Simulation summary

r2SCAN meta-GGA run on an interstitial O2 molecule in amorphous InGaZnO4, charge 0, as a triplet O2 molecule, with O bonded to no metal, and O bonded to no metal (remark: a learned potential made the glass) finished: d(O–O) = 1.207 Å, highest harmonic vibrational frequency of the defect atoms (host fixed) = 1594 cm-1, Bader charge averaged over those O atoms = -0.03 e